Cs2UO4 in I4/mmm, electrons by r²SCAN + spin-orbit coupling (remark: The undoped crystal's own electrons and holes change the coefficient by 10 μV/K or more up to 10¹⁸ per cm³ at 900 K, and the second set's often at heavier doping and lower temperature too. Those values hang on the gap, and on giving electrons and holes the same relaxation time. r2SCAN usually makes a gap too narrow. HSE06 gives these bands a gap of 3.00 eV; The electrons are so heavy that they may hop rather than move in bands, which the calculation assumes) → Seebeck coefficient α for a doping density of 1e+18/cm³ at 900 K -822 μV/K, Seebeck coefficient α for a doping density of 1e+19/cm³ at 900 K -671 μV/K, Seebeck coefficient α for a doping density of 1e+20/cm³ at 900 K -473 μV/K, Seebeck coefficient α for a doping density of 1e+21/cm³ at 900 K -278 μV/K